First-principles data

Q: What does r²SCAN+rVV10 on rescaled r²SCAN geometries give for migration of the S interstitial in WN (tungsten mononitride) [Pm-3m, #221] (at rest S takes a site of N and pushes that atom out) (remark: not checked against measurements; the lowest interstitial has a host atom off its site, which may take a high barrier to reach; in the undisturbed crystal it would dissolve less, bind to vacancies more strongly and perhaps move faster; a lower path may have been missed)?
A: The migration barrier for diffusion in three dimensions (without zero-point energy) is 4.76 eV and the migration barrier for diffusion in three dimensions (with zero-point energy from r2SCAN) is 4.73 eV.

Task: estimate the DFT (r2SCAN) result for migration of the I interstitial in PtAl2 (platinum dialuminide) [Fm-3m, #225] (at rest I takes a site of Pt and pushes that atom out) (remark: not checked against measurements; the lowest interstitial has a host atom off its site, which may take a high barrier to reach; in the undisturbed crystal it would dissolve less, bind to vacancies much more strongly and perhaps move faster).
Answer: migration barrier for diffusion in three dimensions (without zero-point energy) 2.62 eV and migration barrier for diffusion in three dimensions (with zero-point energy) 2.62 eV

Task: estimate the PBEsol on rescaled r²SCAN geometries result for migration of the N interstitial in RuO2 (ruthenium oxide) [P42/mnm, #136] (at rest N takes a site of O and pushes that atom out) (remark: not checked against measurements; run without spin, though r2SCAN would give the crystal moments).
Answer: migration barrier for diffusion in three dimensions (without zero-point energy) 1.30 eV and migration barrier for diffusion in three dimensions (with zero-point energy from r2SCAN) 1.26 eV

Task: estimate the r²SCAN+rVV10 on rescaled r²SCAN geometries result for migration of the S interstitial in Ni3Al (trinickel aluminide) [Pm-3m, #221] (remark: not checked against measurements; run without spin, though r2SCAN would give the crystal moments).
Answer: migration barrier for diffusion in three dimensions (without zero-point energy) 1.78 eV and migration barrier for diffusion in three dimensions (with zero-point energy from r2SCAN) 1.74 eV